DFT results

[HISS] ZrRuNiSi2 (space group I-4m2): theoretical electronic band gap = 0.00 eV
[r²SCAN+rVV10] NbPO5 (space group P4/nmm): formation energy from the elements = -2.73 eV atom⁻¹
[LDA] Nb3V3Al2 (space group I4mm): average volume per atom = 15.0 Å³/atom
[r²SCAN] AgAl7 (space group P-1): electronic DOS in a window of about ±0.2 eV centered on the Fermi energy = 0.329 states/eV per atom